Calculated properties

crystal, symmetry, method, result
Ca2Zn5In, Cmcm, r²SCAN, bulk modulus B0 56 GPa
Ca2PtTe4O10Cl2, P-1, r²SCAN, calculated minimum direct band gap with spin-orbit coupling 2.51 eV
CaIn2Sb, P4/mmm, r²SCAN+rVV10, reflectivity at 450 nm 67 %; reflectivity at 550 nm 72 %; reflectivity at 633 nm 75 %; reflectivity at 650 nm 74 %
CsBa2CoO4 (cesium barium cobalt oxide), Cmcm, r²SCAN+U, ΔHf -2.10 eV per atom